Formula	Symmetry	Case	Theory	Remark	Result
α-cristobalite SiO2(101) with 4.9 single silanols per nm²	-	band of the Si-O stretch of OH bonded to Si (mixed with the bend of OH bonded to Si; motion of the slab's own bonds; 9 modes per cell) at the reacting site before the step O-SiMe3* + AlCl3 → O-AlCl2* + SiMe3Cl (earlier: SiMe3(NMe2) binds at O-H and loses NMe2 as HNMe2), 1.6 nm² cell	PBEsol	not checked against measurements; rough, from few k-points	infrared intensity (per cell, summed over both in-plane directions) 840 km/mol
reaction SiIN(C(CH₃)(NCH₃))(CH₃)* → Me-amd* + SiI* on Ni/Si-terminated NiSi(010) (axes b < a < c)	-	Me-amd: N,N'-dimethylacetamidinate	rev-vdW-DF2	this method missed its lab check; the barrier may be too low, as DFT didn't follow the whole path	activation barrier from the adsorbed reactant 0.14 eV
interstitial O near the interface of amorphous HfO2 on amorphous InGa3Zn2O8	-	2.5 Å into the amorphous HfO2 from interface 1, bonded to 2 Hf + 1 O at charge +2, bonded to 3 Hf + 1 Zn at charge -2	TASK	one site in one model; a metastable level in HSE06; includes a wider rearrangement of the stack; the defect moves or rebonds away from this site; the same calculation in HSE06 missed its lab check	transition level above valence band of amorphous InGa3Zn2O8 (-1/-2) 1.14 eV
CuAu-I ordered In₀.₅Ga₀.₅As	#115	(Hᵢ–C_As) defect complex, In and Ga in alternate (001) planes (the real alloy is mostly random), charge 0, Cs symmetry, local vibrational mode: the 5th highest of 6	r²SCAN	the structure may be metastable in r2SCAN	harmonic wavenumber 522 cm-1; harmonic wavenumber (D in place of the defect's H) 455 cm-1; harmonic wavenumber (¹³C in place of ¹²C at the defect's C) 505 cm-1